Simulation summary

[r²SCAN] Sc5IrGa4 (space group P4/mmm) (remark: metallic, and in good metals electrons carry most of the heat): B/G ratio = 3.40, longitudinal acoustic velocity = 4.56 km s⁻¹, vt = 2.10 km s⁻¹, mean sound velocity vm = 2.36 km s⁻¹, characteristic Debye temperature Θ = 267 K, minimum lattice thermal conductivity = 0.70 W/(m·K)
[r²SCAN] ZrPdCuZn (space group F-43m, No. 216) (remark: metallic, and in good metals electrons carry most of the heat): B/G ratio = 7.30, longitudinal acoustic velocity = 4.43 km s⁻¹, vt = 1.51 km s⁻¹, mean sound velocity vm = 1.72 km s⁻¹, characteristic Debye temperature Θ = 204 K, minimum lattice thermal conductivity = 0.66 W/(m·K)
[r²SCAN] GdCo12B6 (space group R-3m, No. 166) (remark: metallic, and in good metals electrons carry most of the heat): B/G ratio = 1.81, longitudinal acoustic velocity = 6.74 km s⁻¹, vt = 3.80 km s⁻¹, mean sound velocity vm = 4.23 km s⁻¹, characteristic Debye temperature Θ = 588 K, minimum lattice thermal conductivity = 1.7 W/(m·K) [experimental value: Debye temperature = 480 K (calorimetric, specific heat)]
[r²SCAN] LaY4Cu5 (space group P4/mmm, No. 123) (remark: metallic, and in good metals electrons carry most of the heat): B/G ratio = 2.14, longitudinal acoustic velocity = 4.27 km s⁻¹, vt = 2.29 km s⁻¹, mean sound velocity vm = 2.55 km s⁻¹, characteristic Debye temperature Θ = 274 K, minimum lattice thermal conductivity = 0.64 W/(m·K)